{"formula": "TiTaMoAl", "sg": "P4mm, #99", "case": "(110) facet, film 9.2 angstroms in thickness", "xc": "r2SCAN+SOC", "remark": "doubtful: it includes the strain energy of another functional's geometry", "surface energy [J/m2]": 2.33}
{"formula": "Pt6Ga8Si", "sg": "R-3, #148", "case": "(10-11) facet, film 11.7 angstroms in thickness", "xc": "PET-MAD-S 1.6 (machine-learned potential)", "surface energy [J/m2]": 1.26}
{"formula": "Ba2Ag4BiAs3", "sg": "P-4m2, #115", "case": "neutral Kr in an interstitial position, relative to the pure elements, supercell of 30 atoms", "xc": "PBEsol", "remark": "doubtful", "defect formation energy [eV]": 4.03}
{"formula": "TiRhZn", "sg": "P-3m1, #164", "xc": "PET-MAD-S 1.6 (machine-learned potential)", "elastic constant C44 [GPa]": 24.85, "Poisson's ratio (Hill average)": 0.386, "longitudinal speed of sound in a polycrystal [km/s]": 5.021, "transverse speed of sound in a polycrystal [km/s]": 2.165, "elastic Debye temperature [K]": 298.7}
{"formula": "Co", "sg": "Fm-3m, #225", "case": "substitutional Be dopant, site fraction 1/27", "xc": "r2SCAN", "density of states within about 0.4 eV of the Fermi level [states/eV per atom]": 0.733, "spin polarisation near the Fermi level [%]": -62.26, "net spin moment of the cell [μB]": 46.91, "largest spin moment on one atom [μB]": 1.892}
{"formula": "AcGaF6", "sg": "R-3m, #166", "xc": "r2SCAN", "remark": "doubtful", "hole mass (harmonic mean over directions) [m_e]": 2.637}
{"formula": "ZnWN2", "sg": "P63/mmc", "case": "(11-20) surface, 4.3 Å film", "xc": "r2SCAN", "electron affinity [eV]": 3.94}
{"formula": "AlTiNbO6", "sg": "Cc, #9", "case": "Ge replacing Al, site fraction 1/4", "xc": "r2SCAN+rVV10", "net spin moment of the cell [μB]": 1, "largest spin moment on one atom [μB]": 0.389}
{"formula": "MgCdZn2O4", "sg": "Pmm2, #25", "case": "neutral Zn vacancy, 32-atom supercell", "xc": "DD-r2SCANH", "theoretical widest gap near the Fermi level [eV]": 1.517, "theoretical gap between filled and empty levels [eV]": 1.205, "net spin moment of the cell [μB]": 2, "largest spin moment on one atom [μB]": 0.731}
{"formula": "KInF3", "sg": "R-3, #148", "xc": "r2SCAN", "volume [Å³/atom]": 18.5}
{"formula": "Nb8Pt", "case": "(110)-oriented slab, approx. thickness 14 Å, Mo instead of the outermost Nb", "xc": "PBEsol", "density of states within about 0.2 eV of the Fermi level [states/eV per atom]": 1.002}
{"formula": "CoNiZnGe", "sg": "F-43m, #216", "case": "neutral Zn vacancy, 32-atom supercell", "xc": "r2SCAN", "remark": "doubtful", "net spin moment of the cell [μB]": 10.43}
{"formula": "CaMgP", "sg": "I4/mmm, #139", "case": "neutral P vacancy, relative to the pure elements, supercell of 30 atoms", "xc": "HSE06", "remark": "doubtful: it includes the strain energy of another functional's geometry", "defect formation energy [eV]": 3.69}
{"formula": "Ti5WRu4", "sg": "P4/mmm, #123", "case": "(101) facet, film 9.0 angstroms in thickness", "xc": "r2SCAN", "work function [eV]": 3.66}
{"formula": "KLi2AcBi2", "sg": "P-3m1, #164", "case": "Cd replacing Li, site fraction 1/8", "xc": "r2SCAN", "remark": "doubtful", "substitution energy [eV]": 1.14}
{"formula": "Zn5S2SeTe2", "sg": "I-4m2, #119", "case": "neutral S vacancy, relative to the pure elements, supercell of 30 atoms", "xc": "r2SCAN", "defect formation energy [eV]": 3.69}
{"formula": "Ti4MoBi", "sg": "C2/m, #12", "case": "(110) facet, film 12.9 angstroms in thickness", "xc": "r2SCAN", "mean distance to the nearest neighbour [Å]": 2.651, "distance between the film's outermost nuclei [Å]": 12.40, "shortest distance between two atoms [Å]": 2.366}
{"formula": "Hf4N5", "sg": "I4/m", "case": "neutral Hf vacancy, 36-atom cell, N-rich", "xc": "PET-OMat-S (machine-learned potential)", "defect formation energy [eV]": 0.28}
{"formula": "Pt16BiSb", "sg": "C2/m", "xc": "PET-OMat-S (machine-learned potential)", "volume [Å³/atom]": 16.4}
{"formula": "Pt8CuAg", "sg": "P4/m, #83", "xc": "PBEsol", "longitudinal speed of sound in a polycrystal [km/s]": 4.212, "transverse speed of sound in a polycrystal [km/s]": 1.855, "elastic Debye temperature [K]": 253.7}
{"formula": "Ni5Ga6", "sg": "C2/m, #12", "case": "neutral Ni vacancy (site 2 of 3), 33-atom supercell", "xc": "LDA", "density of states within about 0.4 eV of the Fermi level [states/eV per atom]": 0.424}
{"formula": "HfZrV4", "sg": "F-43m, #216", "case": "Na replacing Hf, site fraction 1/4", "xc": "HSE06", "substitution energy [eV]": 1.15}
{"formula": "LiSrBi", "sg": "Pnma, #62", "xc": "HSEsol", "theoretical band gap [eV]": 1.06}
{"formula": "V2Mo13", "sg": "P-1", "case": "(110) surface, 8.3 Å film", "xc": "r2SCAN", "work function [eV]": 3.72}
{"formula": "Ba3MnN3", "sg": "P63/m", "case": "(0001) surface, 13.6 Å film", "xc": "r2SCAN+rVV10", "density of states within about 0.2 eV of the Fermi level [states/eV per atom]": 0.332, "spin polarisation near the Fermi level [%]": 90.38, "largest spin moment on one atom [μB]": 1.298}
{"formula": "Zn3PbS4", "sg": "Pm-3m, #221", "xc": "PBEsol", "energy of formation [eV/atom]": -0.40}
{"formula": "Mg7Ga4", "sg": "P-6m2, #187", "case": "neutral Ga vacancy (10-fold site), Mg-rich case, periodic cell with 33 atoms", "xc": "PBEsol", "defect formation energy [eV]": 0.55}
{"formula": "CaLa2RuO6", "sg": "P21/c, #14", "xc": "r2SCAN+D3(BJ)-ATM", "largest spin moment on one atom [μB]": 1.305}
{"formula": "YTiVIr2", "sg": "F222, #22", "xc": "PBEsol", "remark": "doubtful: it relaxed to a cell whose proportions differ from the given one's by over 8%", "volume [Å³/atom]": 18.1}
{"formula": "NaI3O8", "sg": "P-4", "case": "P substituting for O (site 4 of 4), 3.12% P", "xc": "PBEsol", "remark": "doubtful", "theoretical widest gap near the Fermi level [eV]": 1.239}
{"formula": "Ti3Ru4Al", "sg": "Pmmm", "xc": "r2SCAN", "elastic Debye temperature [K]": 503.9}
{"formula": "MgLaPdSi2", "sg": "I-4m2", "case": "(100) surface, 12.5 Å film", "xc": "PBEsol", "work function [eV]": 3.81}